Computed values

We ran CCSD(T)//ωB97X-D3(BJ) on the gas-phase electron-impact dissociative ionization TiHF2 + e⁻ → H⁺ + TiF2 + 2e⁻ (remark: not checked against measurements) and found that its thermodynamic threshold (T = 0 K) is 16.46 eV.

When gaseous Ti(NMe2) (name: (dimethylamido)titanium) is calculated with B2GP-PLYP-D3(BJ)//ωB97X-D3(BJ) (remark: not checked against measurements), the VDE (anion) is 0.70 eV.

When SiGe (space group F-43m) doped with 2.2×10²⁰ cm⁻³ Ga occupying 0.926% of the Ge sublattice (ordered alloy, periodic dopants in charge state q = 0, undoped lattice parameters from r2SCAN, w/o SOC) is calculated with r2SCAN meta-GGA (remark: the same calculation in HSE06 missed its lab check), the calculated bandgap shift upon doping, measured between the host-like band edges is -0.023 eV.

We ran PBE0-D3(BJ)//ωB97X-D3(BJ) on the gas-phase ion-pair formation e⁻ + GeMe2(CF3) → GeMe(CF3)⁻ + CH3⁺ + e⁻ (remark: not checked against measurements) and found that its thermodynamic threshold (T = 0 K) is 10.69 eV.